DFT results

formula & method & remark & shortest interfacial Al–Cu bond, adsorbate Al to surface Cu [angstrom] & shortest interfacial H–Cu bond, adsorbate H to surface Cu [angstrom] & maximum Al-H bond length within the adsorbate [angstrom] \\
\hline
AlH₂ adsorbed on the Cu (111) facet & rev-vdW-DF2 & some starts fell apart, so it may be short-lived & 2.42 & 1.62 & 1.80 \\